Computed values

According to r2SCAN meta-GGA, La6YAl in P4/mmm has a resistivity–mean free path product along the worst axis of 16.7 ×10⁻¹⁶ Ω m².
According to r2SCAN meta-GGA, Zr2NiPdAu2In2 in P-4m2 has a first-neighbor distance r(Zr–Au) of 2.83 Å, a first-neighbor distance r(Zr–Ni) of 2.83 Å, a first-neighbor distance r(Au–In) of 2.85 Å, a first-neighbor distance r(Ni–In) of 2.85 Å and a first-neighbor distance r(Pd–In) of 2.88 Å.
At the r2SCAN+rVV10 shifted to the HSE06 gap level, Ba(OH)Br·4H2O in P-1 shows a refractive index for 589 nm light polarised at an angle of 36° to the b-axis of 1.60, a refractive index at 589 nm approximately along c* of 1.61 and a refractive index for 589 nm light polarised at an angle of 35° to the a-axis of 1.62.
According to r2SCAN meta-GGA, MgAg2Au2 in C2/m has an absorption cross section per unit volume of a small sphere in water from 400 to 700 nm of 31 μm²/μm³ and an absorption cross section per unit volume of a small sphere in water from 700 to 1350 nm of 1.7 μm²/μm³.
At the r2SCAN meta-GGA level, Ba(O2)3 in C2/c shows a shear modulus of 9.3 GPa, a Young's modulus of 24.8 GPa, a Poisson ratio of 0.33, a volumetric mass density of 3.40 g/cm³, a bulk modulus (K) of 23.6 GPa and an elastic anisotropy (universal index) of 4.4.
At the r2SCAN meta-GGA level, Pd12ZnSb3 in P4/mmm shows a stiffness coefficient c11 of 223 GPa, a stiffness coefficient c12 of 128 GPa, a stiffness coefficient c13 of 135 GPa, a stiffness coefficient c33 of 206 GPa, a stiffness coefficient c44 of 65.6 GPa and a stiffness coefficient c66 of 53.8 GPa.
At the r2SCAN+rVV10 level, Rb2TiSeS2 in Cmcm shows a calculated bandgap energy of 1.4 eV.
According to r2SCAN meta-GGA, ZrAgInAl in Pmmm has a first-neighbor distance r(Ag–In) of 2.96 Å and a first-neighbor distance r(Zr–Al) of 2.96 Å.